dangling bond on a Si atom bonded to three N, with H added, near the interface of Si$_3$N$_4$ on the polar orientations of GaN, interface 2 between GaN (N face, (000$\bar{1}$)) and amorphous Si$_3$N$_4$, 5.1 Å into the Si$_3$N$_4$ / HSE06 (remark: one site in one model; a lower structure may be missing; not checked against measurements) / energy cost of removing the bound H as a free atom with E$_F$ at mid-gap of GaN: 4.00 eV / binding energy relative to an isolated H atom with the Fermi level at the conduction band minimum of GaN (positive = bound): 3.70 eV
V_O + H near the interface of a-Al$_2$O$_3$ on a-SiO$_2$, 5.2 Å deep in a-Al$_2$O$_3$, measured from interface 1 / HISS (remark: one site in one model; includes a wider rearrangement of the stack; the carrier is trapped on other atoms nearby; not checked against measurements) / energy released on binding a free H atom, with the defect in charge state 0 both before and after: 2.36 eV
C on O's site with added H near the interface of amorphous HfO2 on amorphous InGaZn4O7, 3.7 Å into the amorphous InGaZn4O7 from interface 1 / r2SCAN (remark: one site in one model; includes a wider rearrangement of the stack; an unsure charge correction; not checked against measurements) / energy released on binding a free H atom, with the defect in charge state +4 both before and after: 1.00 eV